| Crystal | Space group | Case | Theory | κL [W m-1 K-1] | Lattice thermal conductivity without isotope scattering [W m-1 K-1] | Lattice thermal conductivity including grain-boundary scattering (100 nm grains) [W m-1 K-1] | Thermal diffusivity of the lattice [mm²/s] | Volumetric heat capacity at constant volume [MJ/(m³ K)] | Specific-heat-weighted anharmonic phonon linewidth in percent of frequency |
|---|---|---|---|---|---|---|---|---|---|
| YBr3 | R-3 | at a temperature of 300 K | r2SCAN+rVV10 | 0.89 | 0.90 | 0.75 | 0.76 | 1.17 | 2.7 |